formula  case  theory  remark  ¹⁷O quadrupole coupling constant (C_Q) [MHz]  quadrupolar asymmetry parameter ηQ
amorphous In-Ga-Zn oxide (In:Ga:Zn = 5:1:3)  O atom (bonded to 3 In and 1 Zn; 2.97 Å from the defect) at an O vacancy (charge 0; the missing O was bonded to 2 In and 2 Zn; nearest metals Zn at 1.5 Å, In at 1.9 Å, In at 2.0 Å, Zn at 2.9 Å and Zn at 3.5 Å)  r2SCAN meta-GGA  such values missed their lab check; a learned potential made the glass; the structure isn't a minimum in HSE06  2.73  0.52
In2O3 (amorphous)  O atom (neighbours In at 2.14 Å (which has 5 O), In at 2.15 Å (6 O), In at 2.21 Å (5 O), In at 2.38 Å (6 O); 2.42 Å from the defect) at an O vacancy (charge 0; the missing O was bonded to 4 In; nearest metals In at 2.0 Å, In at 2.2 Å, In at 2.5 Å, In at 2.5 Å and In at 3.4 Å)  r2SCAN meta-GGA  such values missed their lab check; a learned potential made the glass; it may ionize in a larger cell  2.77  0.34